Simulation summary

Crystal & Symmetry & System & Functional & Remark & Result \\
\hline
zinc-blende CdTe & F-43m & interstitial Te, net spin 1 μB at charge +1 and 0 μB at charge 0 & DD-r2SCAN & - & generalized coordinate change ΔQ, charge states +1/0 8.52 amu^½ Å; largest atom displacement on changing charge state, +1/0 0.29 angstrom \\
boundary diffusion of the substitutional-Sn/Al-site-vacancy pair along the Σ3 (112) symmetric tilt boundary with [11̄0] tilt axis in CsCl-type IrAl & - & - & r2SCAN meta-GGA & not checked against measurements & segregation energy relative to the same defect in bulk IrAl (negative = favourable) -0.95 eV \\
a-InGaZnO (In:Ga:Zn = 2:1:2) & - & 91 O atoms, defect-free, quenched sample 5 & r2SCAN meta-GGA & not checked against measurements; a learned potential made the glass & average initial-state O 1s binding energy shift of the 8 atoms coordinated by 1 In, 1 Ga and 2 Zn relative to the overall O average 0.21 eV; average initial-state chemical shift in O 1s binding energy for the 6 atoms coordinated to 1 In and 3 Zn, with respect to the mean over all oxygen atoms -0.08 eV \\
O vacancy with added 2 H near the interface of amorphous Al2O3 on ZnO(11-20) & - & 0.5 Å into the amorphous Al2O3 from interface 1 & HSE06 hybrid DFT & one site in one model; a lower structure may be missing; includes a wider rearrangement of the stack; not checked against measurements & binding energy (positive if bound) relative to 2 separate atoms of interstitial H 4.2 Å into the amorphous Al2O3 (Fermi level at mid-gap of ZnO) -4.39 eV; binding energy (positive if bound) relative to 2 separate atoms of interstitial H 4.2 Å into the amorphous Al2O3 (Fermi level at the CBM of ZnO) -1.87 eV \\
SiO2 on the polar faces of GaN & - & added F atom (bonded to 1 Ga at 1.78 Å; 0.9 Å into the amorphous SiO2 from the interface at the Ga face (0001) of GaN) at a Ga dangling bond (backed by three N) with added F (charge 0; at the interface at the Ga face (0001) of GaN) in a stack & HSE06 ΔSCF & atoms' shifts narrowly missed their lab check; one small model of the interface & fluorine 1s core-electron binding energy (ref. GaN VBM, single-line experimental calibration) 681.64 eV \\
Mo-site-doped 2H-MoSe₂ (P63/mmc) with an atomic ratio Ti/(Mo + Ti) of 4.17% (6.7×10²⁰ cm⁻³) & - & bulk layered crystal, periodic array of neutral dopants, at the undoped r2SCAN+rVV10 lattice, no spin-orbit coupling & r2SCAN on r2SCAN+rVV10 geometries & not checked against measurements & VBM shift upon doping, with host-core alignment 0.126 eV; VBM spectral weight 87 %; fraction of the valence band edge state on titanium 4.5 %; conduction-band shift ΔE_c relative to the undoped crystal, aligned at the host cores 0.052 eV; unfolded weight at the conduction band edge E_c 96 %; Ti character of the CBM 0.4 % \\
amorphous Ga-Zn-O with Ga:Zn = 2:1 & - & Ga atom (bonded to 4 O; 1.72 Å from the defect) at an O vacancy with two H 3.4 and 5.8 Å away (charge +2; as one H on metal and a hydroxyl; the missing O was bonded to 2 Ga and 1 Zn; the metals nearest to the vacant site are Ga at 1.7 Å, Ga at 2.0 Å, Zn at 2.2 Å, Ga at 3.3 Å and Zn at 3.4 Å) & r2SCAN meta-GGA & not checked against measurements; a learned potential made the glass; includes a lasting rearrangement of the glass; without the cell's charged background, about 0.2 eV higher per unit of positive charge; with the core hole its sign may differ & initial-state ΔBE(Ga 1s) vs. the Ga mean in the defect-free film 0.52 eV; initial-state Ga 1s core-level binding energy shift relative to the same atom in the defect-free structure 0.21 eV \\
F-decorated V_O near the interface between amorphous Al₂O₃ and the (2̄01) face of β-Ga₂O₃ & - & 1.1 Å into the β-Ga2O3 from interface 1 & HSE06 hybrid DFT & one site in one model; not checked against measurements & binding energy (positive if bound) relative to interstitial F 4.5 Å into the β-Ga2O3 (Fermi level at the VBM of β-Ga2O3) 4.99 eV \\
gas-phase reaction between Nb(CH₃)₃Cl₂ and atomic H yielding Nb(CH₂)(CH₃)₂Cl₂ and H₂ by abstraction & - & - & transition-state theory with Eckart tunneling on ωB97M-V//ωB97X-D3(BJ) & not checked against measurements & base-10 logarithm of the high-pressure-limit probability of reaction per collision at 100 °C -5.3; base-10 logarithm of the high-pressure-limit probability of reaction per collision at 200 °C -4.7; base-10 logarithm of the high-pressure-limit probability of reaction per collision at 300 °C -4.1; base-10 logarithm of the high-pressure-limit probability of reaction per collision at 400 °C -3.8 \\
third transition state in the aqueous cleavage of the Si-O bond of Si(CH3)(OH)2-OSi(OH)3 (a cluster model of a low-k organosilicate) by H2F3⁻ & - & 3 further explicit waters, etchant at 1 mol/L, associative path; at this point: Si-O breaks & ωB97M-V/SMD//B3LYP-D4 & - & Si–O(leaving group) Wiberg bond index 0.18; intrinsic atomic orbital (IAO) charge on the Si center 1.86 e; leaving O atom charge (IAO) -0.90 e \\
Si(100)-(2×1), with one Cl on each dimer atom & - & surface Cl atom (bonded to Si, and to C of the adsorbate; 0.1 Å above the adsorbate-free surface's top heavy atom) beside intact adsorbed CH2, coverage 0.85 per nm² & HSE06 ΔSCF on r2SCAN+rVV10 geometries & at best metastable, as a reacted form is lower & Cl 2p3/2 core ionization energy (relative to the vacuum level of the surface with no adsorbate, calibrated using one experimental peak) 206.26 eV \\
aqueous [Fe(C₂H₈N₂)₃]³⁺ ion & - & octahedral, doublet, ligand bound by 6 amine N; ligand, in any protonation state: ethylenediamine & B3LYP-D4/C-PCM with 12 explicit outer waters & - & average bond distance between Fe and the amine N of the ligand 2.009 angstrom; no. of H-bonds donated to outer H₂O 8; number of hydrogen bonds donated to the solute by outer-shell water molecules 0.00 \\
bare bixbyite In2O3(111) & - & ligand transfer O* + SOF2 → O-SOF* + F*, which hands F to a top In atom (originally bonded to 5 O), 1.78 nm² cell & r2SCAN+rVV10 & - & ZPVE correction to the saddle-point energy relative to isolated reactants 0.01 eV; change in zero-point energy from the separated reactants to the product 0.04 eV \\
amorphous In-Zn-O with In:Zn = 1:5 & - & Zn atom (neighbours O at 1.96, 1.96, 2.02 and 2.04 Å; nearest metal Zn at 3.10 Å; 2.66 Å from the defect) at interstitial H (charge +1; as a hydroxyl; nearest metals Zn at 2.4 Å, Zn at 2.4 Å, Zn at 2.5 Å, Zn at 2.6 Å and Zn at 2.7 Å) & r2SCAN meta-GGA & not checked against measurements; a learned potential made the glass; includes a lasting rearrangement of the glass; without the cell's charged background, about 0.2 eV higher per unit of positive charge; with the core hole its sign may differ & initial-state ΔBE(Zn 1s) vs. the Zn mean in the defect-free film -0.40 eV; initial-state Zn 1s core-level binding energy shift relative to the same atom in the defect-free structure -0.29 eV \\
a-InGaZnO (In:Ga:Zn = 1:1:2) & - & O atom (bonded to 1 In, 1 Ga and 2 Zn; 3.05 Å from the defect) at an O vacancy holding one H (charge -1; as H on metal; the missing O was bonded to 1 In, 1 Ga and 2 Zn; nearest metals In at 2.0 Å, Zn at 2.0 Å, Zn at 2.1 Å, Ga at 2.2 Å and Zn at 3.4 Å) & r2SCAN meta-GGA & not checked against measurements; a learned potential made the glass; metals trap two of the electrons, and in HSE06 such forms are almost never as stable as charge +1; without the cell's charged background, about 0.2 eV higher per unit of positive charge; with the core hole its sign may differ & initial-state ΔBE(O 1s) vs. the O mean in the defect-free film 0.61 eV; initial-state O 1s core-level binding energy shift relative to the same atom in the defect-free structure -0.12 eV \\
the reaction Mo(CO)2* → Mo(CO)* + CO* on Si-terminated Mo5Si3(110) & - & - & r2SCAN+rVV10//rev-vdW-DF2 & this method puts whole depositions too far uphill & energy of reaction with all species adsorbed separately -0.03 eV \\
HfSiO4 & I41/amd & Sn on Hf's site, net spin 0 μB at charge 0 and 1 μB at charge -1 & HISS + one-dimensional multiphonon theory with HSE06 coupling & one charge is never the lowest (negative U); such values missed their lab check badly, and real capture can be far faster & direct NMP electron capture cross section, 300 K, charge state 0 4.7e-16 cm² \\
indium and yttrium co-doped AlN, rocksalt phase, at 4.17% and 4.17% of the cation sites, respectively & - & stress-free, one quasi-random Al44In2Y2N48 cell & r2SCAN meta-GGA & not checked against measurements & unit-cell parameter a 4.121 angstrom \\
bare Au(111) & - & ordered monolayer of the alcohol C4H10O (R-OH → RO* + ½ H2, R = butyl), 3.92 molecules per nm², 2 per cell & optB88-vdW on rev-vdW-DF2 geometries & not checked against measurements; without the herringbone reconstruction & reaction energy per molecule relative to the uncoated surface and gas-phase molecules (negative = favorable) 0.44 eV \\
a bilayer of PtSSe (S-Pt-Se from the bottom) on GaS in AbbA BcA stacking & - & sites lettered from the bottom, anions in capitals, strained to a common lattice & optB86b-vdW & not checked against measurements & calculated energy gap 1.2 eV \\
hydroxylated monoclinic HfO2(-111), with 2.3 terminal OH and 2.3 bridging OH per nm² & - & band of the torsion of OH bonded to Hf (mixed with the Hf-O stretch of OH bonded to Hf; one mode per cell) at the reacting site before the step OH* + MeSO3H → O3SMe* + H2O, 1.3 nm² cell & DFT (PBEsol) & not checked against measurements & integrated IR absorption intensity per cell, polarised along the surface normal 39 km/mol \\
α-cristobalite SiO₂(101) with single silanols (one OH per surface Si) at 4.9 per nm² & - & reaction O-GaCl2* + H → O-GaCl* + HCl (ligand's removal by a hydrogen atom; following O-H* + GaCl3 → O-GaCl2* + HCl; the grafted Ga is bonded to one O and one OH of the surface), 1.63 nm² cell & transition-state theory on rev-vdW-DF2//r2SCAN+rVV10 & not checked against measurements & log10 of the reaction rate per free site in s⁻¹ from the gas at 1 Torr and 100 °C 4.4; log10 of the reaction rate per free site in s⁻¹ from the gas at 1 Torr and 200 °C 4.6; log10 of the reaction rate per free site in s⁻¹ from the gas at 1 Torr and 300 °C 4.8; log10 of the reaction rate per free site in s⁻¹ from the gas at 1 Torr and 400 °C 4.9 \\
single scandium adatom on suspended monolayer HfSe₂ (1T polytype) without defects & - & where it lands, in a periodic sheet of 48 atoms & r2SCAN+rVV10 & the spin state depends on the k-mesh & top filled electronic level, measured from the vacuum level on the side where the atom sits -4.45 eV; LUMO energy relative to the vacuum level on the atom's side -4.21 eV \\
amorphous In-Zn-O with In:Zn = 5:1 & - & O atom (bonded to 4 In; 3.68 Å from the defect) at interstitial H (charge -1; as a hydroxyl; nearest metals Zn at 2.4 Å, Zn at 2.4 Å, Zn at 2.5 Å, In at 2.5 Å and In at 3.1 Å) & HSE06 on r2SCAN geometries & such values missed their lab check; a learned potential made the glass; metals trap two of the electrons, and in HSE06 such forms are almost never as stable as charge +1; includes a lasting rearrangement of the glass; the sign means little, as η is near 1 & ¹⁷O quadrupolar coupling constant C_Q -2.08 MHz \\